First-principles data

[r2SCAN] ScIrSb (space group Pnma, #62): perceptual lightness L* = 71, a* (CIELAB colour) = -1, CIELAB b* (+ yellow, − blue) = -1, chroma in the CIE L*a*b* colour space = 2
[r2SCAN] Ca2TiIr4Ge3 (space group P-4m2): perceptual lightness L* = 73, a* (CIELAB colour) = 8, CIELAB b* (+ yellow, − blue) = -1, chroma in the CIE L*a*b* colour space = 8
[r2SCAN] Nb₄NiGa (space group P4/mcc, #124): perceptual lightness L* = 81, a* (CIELAB colour) = 1, CIELAB b* (+ yellow, − blue) = 4, chroma in the CIE L*a*b* colour space = 5
[r2SCAN] hexagonal diamond Sn: perceptual lightness L* = 76, a* (CIELAB colour) = 1, CIELAB b* (+ yellow, − blue) = -8, chroma in the CIE L*a*b* colour space = 8